Calculated properties

| compound | space group | case | functional | remark | formation energy E_f [eV] |
|---|---|---|---|---|---|
| Ge₂HfTiO₆ | R3m, No. 160 | point defect V_{O}⁰ (site 1 of 2), 40-site supercell, all Δμ = 0 relative to the elemental phases | DFT-PBEsol | - | 5.06 |
| Ga₆NAs₄Sb | Cm, No. 8 | point defect V_{Ga}⁰ (site 3 of 6), 36-site supercell, all Δμ = 0 relative to the elemental phases | r²SCAN+SOC | doubtful: it includes the strain energy of another functional's geometry | 1.82 |
| La2IrPt3Si4 | P-4m2 | neutral C interstitial, 40-atom cell, from the pure elements | DFT-r2SCAN | - | 2.57 |
| MgHf₄Zr₅ | P4/mmm, No. 123 | point defect Nᵢ⁰, 40-site supercell, all Δμ = 0 relative to the elemental phases | DFT-PBEsol | - | -4.03 |
| GeSi₄C₅ | C2, No. 5 | point defect C_{Si}⁰ (3-fold site), 40-site supercell, all Δμ = 0 relative to the elemental phases | DFT-PBEsol | doubtful: the cell isn't fully relaxed | 2.48 |
| CaMg2PBi | P3m1 | neutral Bi-on-P antisite, 45-atom cell, from the pure elements | DFT-r2SCAN | - | 1.01 |
| Sr₂Ir₄ZnSn₃ | P4̄m2, No. 115 | point defect V_{Ir}⁰ (site 2 of 3), 30-site supercell, all Δμ = 0 relative to the elemental phases | BEEF-vdW | doubtful: it includes the strain energy of another functional's geometry | 0.45 |
| Y₈Si₅As | I4̄, No. 82 | point defect V_{Y}⁰ (site 2 of 2), 28-site supercell, all Δμ = 0 relative to the elemental phases | r²SCAN+SOC | doubtful: it includes the strain energy of another functional's geometry | 2.88 |
| CaNi4Al8 | C2/m | neutral Ca-on-Ni antisite, 26-atom cell, from the pure elements | DFT-HSE06 | doubtful: it includes the strain energy of another functional's geometry | 5.00 |
| Pb₆S₃Se₂Te | P3̄m1, No. 164 | point defect V_{Se}⁰, 36-site supercell, all Δμ = 0 relative to the elemental phases | DFT-r2SCAN | - | 2.46 |
| Ti₄GaGe₇ | C2, No. 5 | point defect V_{Ga}⁰, 48-site supercell, all Δμ = 0 relative to the elemental phases | SevenNet-0 (machine-learned potential) | - | 0.61 |
| SrZn₂F₆ | C2/m, No. 12 | point defect Cuᵢ⁰, 36-site supercell, all Δμ = 0 relative to the elemental phases | vdW-DF-C09 | - | 3.17 |
| CrTe2I | C2/m | neutral Cr vacancy, 24-atom cell, from the pure elements | r²SCAN+rVV10 | doubtful: it includes the strain energy of another functional's geometry | 2.43 |
| AgCu₆In | P6̄m2, No. 187 | point defect Cᵢ⁰, 24-site supercell, all Δμ = 0 relative to the elemental phases | SevenNet-l3i5 (machine-learned potential) | - | 3.21 |
| HgZnSTe | P3m1, No. 156 | point defect V_{Te}⁰ (site 3 of 3), 36-site supercell, all Δμ = 0 relative to the elemental phases | DFT-PBEsol | doubtful | 0.72 |
| ScGeSe | P4/nmm, No. 129 | point defect Seᵢ⁰, 24-site supercell, all Δμ = 0 relative to the elemental phases | MS-B86bl | doubtful: it includes the strain energy of another functional's geometry | 1.65 |
| SnSi₂As₄ | P4̄2m, No. 111 | point defect V_{As}⁰, 28-site supercell, all Δμ = 0 relative to the elemental phases | DFT-r2SCAN | - | 1.54 |
| Sn₃Ge₄S₃Te₄ | Cm, No. 8 | point defect S_{Te}⁰ (site 3 of 4), 42-site supercell, all Δμ = 0 relative to the elemental phases | DFT-r2SCAN | - | -0.31 |
| In₅Ga₃Te₈ | I4/mmm, No. 139 | point defect Ga_{Te}⁰ (next to 1 Ga and 5 In), 32-site supercell, all Δμ = 0 relative to the elemental phases | PET-OMat-S (machine-learned potential) | - | 1.04 |
| TaBSe | R3̄m, No. 166 | point defect V_{Ta}⁰, 24-site supercell, all Δμ = 0 relative to the elemental phases | rVV10 | - | 4.15 |
| CsAgZrF6 | P312 | neutral F vacancy, 54-atom cell, from the pure elements | DFT-PBEsol | - | 5.13 |
| Fe₄RhNi₃ | Pmma, No. 51 | point defect Rh_{Ni}⁰ (site 3 of 3), 32-site supercell, all Δμ = 0 relative to the elemental phases | BEEF-vdW | doubtful: it includes the strain energy of another functional's geometry | 0.34 |
| Sc4Pt2PdAg | R-3m | neutral Sc-on-Ag antisite, 32-atom cell, from the pure elements | DFT-HSE06 | doubtful: it includes the strain energy of another functional's geometry | 1.29 |
| Hf₂Zr₂NbS₁₀ | P3̄m1, No. 164 | point defect Nbᵢ⁰, 45-site supercell, all Δμ = 0 relative to the elemental phases | DFT (LDA) | doubtful: it includes the strain energy of another functional's geometry | -0.56 |
| Co₃CuAl₄ | P4/mmm, No. 123 | point defect V_{Al}⁰ (13-fold site), 32-site supercell, all Δμ = 0 relative to the elemental phases | DFT-PBEsol | - | 2.54 |
| SrLaSi₄ | I4̄m2, No. 119 | point defect V_{Sr}⁰, 30-site supercell, all Δμ = 0 relative to the elemental phases | DFT-PBEsol | doubtful | 3.07 |
| CaAg₂SnS₄ | I4̄2m, No. 121 | point defect Caᵢ⁰, 32-site supercell, all Δμ = 0 relative to the elemental phases | AM05 | doubtful: it includes the strain energy of another functional's geometry | -1.93 |
| In₂Ga₂S₃Te | P3m1, No. 156 | point defect Ga_{Te}⁰, 32-site supercell, all Δμ = 0 relative to the elemental phases | DFT (LDA) | doubtful: it includes the strain energy of another functional's geometry | 1.97 |
| BaPd4SnP2 | P4/mmm | neutral Pd-on-Sn antisite, 32-atom cell, from the pure elements | DFT-r2SCAN | - | 1.56 |
| BaCuP2O7 | P-1 | neutral O vacancy (site 6 of 7), 44-atom cell, from the pure elements | DFT-r2SCAN | - | 4.50 |
| SrInGeH | P3m1, No. 156 | point defect V_{In}⁰, 36-site supercell, all Δμ = 0 relative to the elemental phases | DFT-PBEsol | doubtful | 2.12 |
| La2Ni4GaSi3 | P-4m2 | neutral La-on-Ni antisite (site 3 of 3), 30-atom cell, from the pure elements | PET-OMat-S (machine-learned potential) | - | 2.85 |